IrSi3As2 (space group P1, no. 1); r²SCAN; As rms displacement from equilibrium along a, ⟨u_a²⟩^(1/2), at 298 K: 0.068 Å; rms displacement u_rms of As along [010] at T = 298 K: 0.066 Å; 298 K rms displacement ⟨u_c²⟩^(1/2) of arsenic atoms: 0.068 Å
Sr4N2Se (space group Cmcm, no. 63); r²SCAN; Sr rms displacement from equilibrium along a, ⟨u_a²⟩^(1/2), at 298 K: 0.112 Å; rms displacement u_rms of Sr along [010] at T = 298 K: 0.101 Å; 298 K rms displacement ⟨u_c²⟩^(1/2) of strontium atoms: 0.097 Å; N rms displacement from equilibrium along a, ⟨u_a²⟩^(1/2), at 298 K: 0.126 Å; rms displacement u_rms of N along [010] at T = 298 K: 0.110 Å; 298 K rms displacement ⟨u_c²⟩^(1/2) of nitrogen atoms: 0.108 Å
orthorhombic MnGdO3; r2SCAN+U; O rms displacement from equilibrium along a, ⟨u_a²⟩^(1/2), at 298 K: 0.080 Å; rms displacement u_rms of O along [010] at T = 298 K: 0.076 Å; 298 K rms displacement ⟨u_c²⟩^(1/2) of oxygen atoms: 0.075 Å
Co2(TeO3)F2 (space group Pnma); r2SCAN+U; O rms displacement from equilibrium along a, ⟨u_a²⟩^(1/2), at 298 K: 0.103 Å; rms displacement u_rms of O along [010] at T = 298 K: 0.078 Å; 298 K rms displacement ⟨u_c²⟩^(1/2) of oxygen atoms: 0.099 Å; F rms displacement from equilibrium along a, ⟨u_a²⟩^(1/2), at 298 K: 0.085 Å; rms displacement u_rms of F along [010] at T = 298 K: 0.124 Å; 298 K rms displacement ⟨u_c²⟩^(1/2) of fluorine atoms: 0.096 Å